| Compound | Symmetry | Case | Theory | Remark | Result |
|---|---|---|---|---|---|
| ZrSi2 | Cmcm | C49 (axes c < a < b), relaxed uniaxial tension in the [010] direction | r2SCAN | - | smallest zirconium–silicon separation at maximum stress between atoms that were neighbours at zero strain 2.83 Å; length of the longest original Zr–Si bond at the stress maximum 3.42 Å; d_min(Si–Si) at peak stress (neighbor pairs of the unstrained lattice) 2.38 Å; max. Si-Si interatomic distance at max. stress (zero-strain neighbor list) 2.50 Å |
| an O vacancy with added H near the interface of amorphous HfO2 on amorphous Al2O3 | - | 5.5 Å into the amorphous HfO2 from interface 1 | HSE06 | one site in one model; a lower structure may be missing; the passivant doesn't stay bonded at the defect; its depth differs with its charge; not checked against measurements | binding energy of H relative to a free H atom (positive if bound), charge state +2 before and after binding 1.13 eV |
| a-InZnO (In:Zn = 1:1) | - | O atom (bonded to 3 In and 1 Zn at 1.94 to 2.24 Å), undefected host, quenched structure no. 6 | r2SCAN | such values missed their lab check; a learned potential made the glass | C_Q (e²qQ/h) of ¹⁷O 2.59 MHz; quadrupole asymmetry parameter η 0.71 |
| wurtzite GaN | P63mc | Sn on Ga's site next to a vacancy of Ga, charge 0, spin 1, about Cs symmetry, nucleus: Ga with 4 N at 1.92 to 1.95 Å, 1.93 Å from the atom with the most spin, mean of 2 alike | PBEsol on HSE06 geometries | - | ⁶⁹Ga quadrupole coupling constant 7.91 MHz; spin-up minus spin-down electron count in the atom's Voronoi cell 0.000 electrons |
| the reaction Si3H8* → SiH3SiH2SiH2* + H* on Si-terminated tetragonal MoSi2(112) precovered with 5.6 I per nm² | - | 1.24 nm² cell | harmonic transition-state theory on RPBE//rev-vdW-DF2 | the surface itself rearranges; the layer rearranges into a higher form than its reference, and a lower one may exist; the barrier may be far too high, as the path may not begin at the reactant's lowest pose; the search may have missed a lower arrangement of the layer | base-10 logarithm of the per-site reverse rate constant in s⁻¹ at 300 °C and unit coverages 4.6 |
| the reactant complex of the gas-phase protolysis SiBr2(OH)2 + H2O → SiBr(OH)3 + HBr | - | singlet | ωB97X-D3(BJ) | - | H-Br internuclear distance for the bond formed in going from reactants to products 3.14 Å; Mayer bond index of the H-Br bond that the reaction creates 0.00 |
| Si(111), with one Cl on each top Si atom, then modified (Cl replaced by F: 0.9 per nm²) | - | recoil ejection of SiF from the surface, kick along the outward normal to the group SiF as a whole, which has 3 Si-Si bonds to the surface and whose Si lies 2.07 Å below the highest atom, 1.15 nm² cell at 0 K, one trajectory after a recoil of 7.732 eV | r2SCAN molecular dynamics | - | attractive force drawing SiF back to the surface after 9.38 fs 3.34 eV/Å; attractive force drawing SiF back to the surface after 19.89 fs 4.55 eV/Å; attractive force drawing SiF back to the surface after 33.26 fs 2.84 eV/Å; attractive force drawing SiF back to the surface after 49.62 fs 0.68 eV/Å; attractive force drawing SiF back to the surface after 67.88 fs 0.77 eV/Å; attractive force drawing SiF back to the surface after 90.71 fs 0.58 eV/Å |
| decomposition of chemisorbed or physisorbed SiHCH3 to surface-bound SiCH3 and H on Si/Ti-terminated Ti5Si3(0001) | - | - | harmonic transition-state theory on optB88-vdW//rev-vdW-DF2 | the same calculation in rev-vdW-DF2 missed its lab check on barriers; the program warned about an electronic state; the barrier may be too low, as DFT didn't follow the whole path | decadic logarithm of the forward rate coefficient in s⁻¹ at 200 °C 10.4; decadic logarithm of the forward rate coefficient in s⁻¹ at 300 °C 11.1; decadic logarithm of the forward rate coefficient in s⁻¹ at 400 °C 11.6; base-10 logarithm of the per-site reverse rate constant in s⁻¹ at 300 °C and unit coverages 4.0 |
| near-interface N_O in an a-SiO2/a-InGaZnO4 stack | - | 3.0 Å into the amorphous InGaZnO4 from interface 1, at a site bonded to 1 Ga + 1 In + 2 Zn, Fermi level at the VBM of amorphous InGaZnO4, against N2 molecules and O2 molecules | HSE06 | one site in one model; not converged with the cell's size; not checked against measurements | formation energy of the defect with charge q = 0 4.88 eV |
| α-Al2O3 | R-3c | point defect As_O, total spin moment of 0 μB in the +5 charge state and 1 μB in the +4 charge state | r2SCAN | it has rearranged away from the named sites; an unsure charge correction; such values missed their lab check | luminescence band width at 0 K for capture of an electron by the defect with charge +5 0.68 eV |
| Al silicate Al-O scission by HF with H3O⁺ (aqueous, cluster model Al(OH)2(H2O)-OSi(OH)3) | - | with 3 extra waters treated explicitly, 1 mol L⁻¹ preassembled etchant, metal first coordinates the incoming group | LC-ωPBE-D3(BJ)/SMD//B3LYP-D4 | this method missed its lab check; the metal has fewer neighbors than in many solids, so may react far more easily than its film; the metal may hold too few waters; ωB97M-V's barriers on metals are below measured ones; forms with a further bridge, which can be much lower, were left out | ΔG‡(25 °C, largest rise from reactants or any earlier minimum) 64.9 kJ/mol; log₁₀(k_TST/s⁻¹) per bond (25 °C, [preassociated etchant] = 1 M) 1.4 |
| gaseous SiHF3 | - | name: trifluorosilane | binary-encounter-Bethe (BEB) theory on G0W0 levels//ωB97X-D3(BJ) | this method missed its lab check | total electron-impact ionization cross section at the peak 5.96 Å² |
| monoclinic ZrO2 | - | nearest-neighbor Cl_O–O_i pair, charge -2, spin 1/2, on the O site with 3 Zr at a mean 2.09 Å, about C1 symmetry, nucleus: Cl with 4 Zr at 2.46 to 2.79 Å and 6 O at 2.52 to 2.81 Å, part of the defect, 2.48 Å from the atom with the most spin | HSE06 | the isotropic part lacks core polarization; in a test radical the isotropic part was over 25% off the all-electron value | smallest-magnitude principal value of the ³⁵Cl hyperfine tensor -3.24 MHz; intermediate-magnitude principal value of the ³⁵Cl hyperfine tensor -3.48 MHz; largest-magnitude principal component of A(³⁵Cl) -4.71 MHz |
| O vacancy with added H near the amorphous Al2O3/amorphous SiO2 interface | - | within non-crystalline Al2O3, 5.2 Å from interface no. 1 | r2SCAN | one site in one model; includes a wider rearrangement of the stack; a lower structure may be missing; the passivant doesn't stay bonded at the defect; its depth differs with its charge; not checked against measurements | E_reaction (passivation, H2 reservoir) at EF = E_midgap of amorphous Al2O3, negative for exothermic -0.59 eV |
| amorphous In-Ga-Zn-O (In:Ga:Zn = 3:1:1) | - | O atom (bonded to 4 In; 3.23 Å from the defect) at an O vacancy with one H 2.9 Å away (charge -1; as H on metal; the missing O was bonded to 2 In, 1 Ga and 1 Zn; the metals nearest to the vacant site are In at 1.4 Å, Ga at 1.7 Å, In at 2.5 Å, Zn at 2.5 Å and In at 3.6 Å) | r2SCAN | not checked against measurements; a learned potential made the glass; metals trap two of the electrons, and in HSE06 such forms are almost never as stable as charge +1; without the cell's charged background, about 0.2 eV higher per unit of positive charge; with the core hole its sign may differ | O 1s binding energy shift without final-state effects, relative to the O average in the defect-free film -0.37 eV; initial-state chemical shift of the O 1s XPS binding energy from the same atom's defect-free value -0.18 eV |
| an O vacancy with added 2 H near the interface of Si4O5N2 on Si(001) | - | 0.6 Å into the amorphous Si4O5N2 from interface 1 | r2SCAN | one site in one model; not checked against measurements | Eb relative to 2 free H atoms (positive if bound), at fixed charge q = +2 4.79 eV; Eb relative to 2 free H atoms (positive if bound), at fixed charge q = +1 4.93 eV; Eb relative to 2 free H atoms (positive if bound), at fixed charge q = 0 6.35 eV; binding energy relative to 2 atomic H (positive if bound), EF = 0 at the Si VBM 6.35 eV; binding energy of 2 H atoms with respect to free atoms, positive for bound, Fermi level at the middle of the Si band gap 6.35 eV; dissociation energy into 2 free H atoms, Fermi level at the CBM of Si 6.35 eV |
| cubic Y2O3 | Ia-3 | N on O's site next to interstitial H, charge -1, spin 1/2, about C1 symmetry, nucleus: O with 4 Y at 2.21 to 2.28 Å, 4.42 Å from the atom with the most spin | DD-PBE0 on HSE06 geometries | this charge is never the stable one | a_iso(¹⁷O) -15.4 MHz; anisotropic ¹⁷O hyperfine coupling constant b (A∥ = a + 2b) -3.57 MHz; electric quadrupole interaction constant eQV_zz/h of O-17 -0.91 MHz; spin-up minus spin-down electron count in the atom's Voronoi cell 0.066 electrons |
| a-Ga-Zn-O (Ga:Zn = 5:1) containing an O_i defect | - | at a site where it rests at charge 0 as a peroxide ion, with O bonded to Ga at 1.89 Å, and O bonded to Ga at 1.93 Å, Ga at 1.96 Å, Fermi level at the conduction band minimum, against ½O2 | HSE06 (relaxed in HSE06) | a learned potential made the glass; not checked against measurements, and a related check on crystals missed; one site in one model | formation energy at charge -2 -2.02 eV |
| gaseous Rh(allyl)(CO)3 | - | name: (allyl)tricarbonylrhodium | G0W0@ωB97X-D3(BJ)//ωB97X-D3(BJ) | not checked against measurements | binding energy of occupied level 13 counted down from the HOMO, degenerate levels counted once 16.7 eV; binding energy of occupied level 14 counted down from the HOMO, degenerate levels counted once 18.9 eV; binding energy of occupied level 15 counted down from the HOMO, degenerate levels counted once 18.9 eV; binding energy of occupied level 16 counted down from the HOMO, degenerate levels counted once 19.1 eV; binding energy of occupied level 17 counted down from the HOMO, degenerate levels counted once 21.9 eV; binding energy of occupied level 18 counted down from the HOMO, degenerate levels counted once 25.4 eV |
| monoclinic (P21/c) Hf0.75Zr0.25O2 with Ga on 12.5% of the cation sites and compensating vacancies on 3.12% of the O sites | - | stress-free, one quasi-random Hf21Zr7Ga4O62 cell | LDA | - | average low-frequency dielectric constant at constant strain 17.8; lowest principal static dielectric constant at constant strain 15.3; intermediate principal static κ at fixed strain 18.4; largest principal static dielectric constant at fixed strain 19.8 |
| a-InGaO (In:Ga = 1:2) | - | In atom (bonded to 5 O; 3.76 Å from the defect) at interstitial H (charge +1; as a hydroxyl; nearest metals Ga at 2.2 Å, Ga at 2.4 Å, Ga at 2.5 Å, In at 2.9 Å and Ga at 3.3 Å) | r2SCAN | not checked against measurements; a learned potential made the glass; without the cell's charged background, about 0.2 eV higher per unit of positive charge; with the core hole its sign may differ | In 1s binding energy shift without final-state effects, relative to the In average in the defect-free film 0.18 eV; initial-state chemical shift of the In 1s XPS binding energy from the same atom's defect-free value -0.09 eV |
| N2O adsorbed on amorphous HfO2 with 6.7 F per nm² | - | not dissociated, surface concentration 0.84E14 cm-2 | RPBE-D3//r2SCAN+rVV10 | not checked against measurements; one small patch, and a learned potential made the glass; the surface is metastable, as it has a lower form | electronic adsorption energy ΔE_ads, exothermic negative -0.30 eV |
| a-GaZnO (Ga:Zn = 2:1) | - | Zn atom (bonded to 5 O; to 3 O without the defect; 2.59 Å from the defect) at interstitial H (charge +1; as a hydroxyl; nearest metals Zn at 2.4 Å, Ga at 2.4 Å, Ga at 2.6 Å, Zn at 2.6 Å and Ga at 2.8 Å) | r2SCAN | such values missed their lab check; a learned potential made the glass; includes a lasting rearrangement of the glass | nuclear quadrupole coupling constant C_Q of ⁶⁷Zn 27.6 MHz; quadrupole asymmetry parameter η 0.26 |
| gas-phase dissociative electron attachment e⁻ + TeCl(OtBu) → TeCl⁻ + OtBu | - | - | CCSD(T)//ωB97X-D3(BJ) | not checked against measurements | thermochemical onset at 0 K 0.10 eV |
| Sn at the coincidence interface of Mo(110) with β-Si3N4(0001) | - | one solute atom per 1.05 nm², matched at 15:2 surface cells, rotated by 19.5°, Si3N4 strained by 3.6% and 1.5% | r2SCAN | not checked against measurements; an idealized interface, with no sites tried inside the Si3N4; the fracture surfaces are metastable; the parted face has a broken bond, near which the guest sits; includes a transfer of charge that parted faces wouldn't have | solute segregation energy to the free Si3N4 fracture surface relative to a substitutional site in bulk Mo (negative if bound) -2.53 eV |
| Sb_i in a-Si:H ([H] = 10 at.%) | - | charge state +1, EF at midgap, averaged over the lowest-energy site of each cell | DD-PBE0 on r2SCAN geometries | not checked against measurements; a learned potential made the glass; an electronic state is unsure; the glass settled further in some cells | solution energy relative to a free Sb atom -2.49 eV |
| Sc in place of one Si atom 4.2 Å below the Ru/Si-terminated CsCl-type RuSi(110) surface | - | - | r2SCAN+rVV10 on rescaled rev-vdW-DF2 geometries | the same calculation in rev-vdW-DF2 missed its lab check on pure metals | substitutional energy of Sc at the Si site (μ_Sc and μ_Si from the pure solids) -0.79 eV |
| gas-phase dissociation InMe2(SiMe3) → InMe(SiMe3) + CH3 | - | - | CCSD(T)//ωB97X-D3(BJ) | not checked against measurements | BDE(0 K) 2.67 eV |
| near-interfacial V_O defect containing 2 added F atoms, a-ZrO2 on a-Al2O3 | - | within non-crystalline Al2O3, 0.1 Å from interface no. 1 | HSE06 | one site in one model; this method missed its lab check | A_iso(17O) of the atom with the highest spin population, q = +1 -51.9 MHz |
| bimolecular gas-phase insertion step SiF2 + SiH(CH3)3 → CH3SiH(CH3)SiF2CH3 | - | - | ωB97M-V//ωB97X-D3(BJ) | - | heat of reaction ΔH at 298 K -118.7 kJ/mol; free enthalpy of reaction ΔrG at 100 °C and 1 bar -62.6 kJ/mol; free enthalpy of reaction ΔrG at 200 °C and 1 bar -46.8 kJ/mol; free enthalpy of reaction ΔrG at 300 °C and 1 bar -31.1 kJ/mol; free enthalpy of reaction ΔrG at 400 °C and 1 bar -15.4 kJ/mol |
| rhombohedral LaAlO3 | - | point defect Rh_La | HSE06 | - | r_min(Rh–O), charge state q = -1 2.11 Å; off-center displacement of Rh (charge state -1) 0.88 Å; r_min(Rh–O), charge state q = -2 2.31 Å; off-center displacement of Rh (charge state -2) 0.56 Å; r_min(Rh–O), charge state q = -3 2.42 Å; off-center displacement of Rh (charge state -3) 0.49 Å |
| α-cristobalite SiO2(101) with 4.9 Q³ silanols/nm² | - | Zr atom (in a molecule with no bond to the surface; bonded to 4 N) of intact adsorbed Zr(NEtMe)4, adsorbate coverage of 0.61 per nm² | HSE06 ΔSCF on r2SCAN+rVV10 geometries | its lab check passed, but had no case like this; its calibration, in a metal, may not carry over; at best metastable, as a reacted form is lower; less sure for a transition metal in a compound | Zr 3d5/2 binding energy (referenced to the vacuum level of the adsorbate-free surface, calibrated to one measured line) 185.46 eV |